Computed values

compound  system  theory  result
[Cu(HO2)(H2O)4]⁺(aq)  square pyramidal, doublet, ligand bound by 1 O, protonated at O; ligand, in any protonation state: peroxide  B3LYP-D4/C-PCM with no outer waters  d(Cu–O_ligand) 1.911 Å; shortest Cu–O(aqua) bond length 2.041 Å; largest Cu–Ow bond distance 2.269 Å
[Cu(NO3)(OH)(H2O)3] species in an aqueous medium  square pyramidal, doublet, ligand bound by 1 O; ligand, in any protonation state: nitrate  B3LYP-D4/C-PCM with no outer waters  d(Cu–O_ligand) 2.014 Å; Cu–OH bond length 1.880 Å; shortest Cu–O(aqua) bond length 2.078 Å; largest Cu–Ow bond distance 2.303 Å